crystal  symmetry  theory  result
Ag2ZnIn2S5  Cm  GW (G₀W₀@r2SCAN)  theoretical band-gap energy 1.17 eV
ordered RuGe0.5Si0.5  P21  PET-OMAD-S+D3(BJ) (machine-learned potential)  mean atomic volume 13.0 Å^3/atom
VPt  P4/nmm  AM05  theoretical band-gap energy 0.00 eV
CsKGe2Sb2  P3m1  r2SCAN  ΔE_f -0.32 eV atom⁻¹
La4TiAsTe2  P2/m  PBEsol  density of states N(E) averaged over approximately E_F ± 0.2 eV 0.970 states/eV per atom; near-E_F spin polarization 24.60 %; maximum spin magnetic moment on a single atom 1.865 μ_B
RhCu7  Fm-3m  PBEsol  mean atomic volume 11.7 Å^3/atom
AuZnAs  P-42m  HSE06  theoretical band-gap energy 0.00 eV
YCo2NiGa4  R-3m  PBEsol  lowest zone-center optical phonon frequency (negative if imaginary) 101.0 cm⁻¹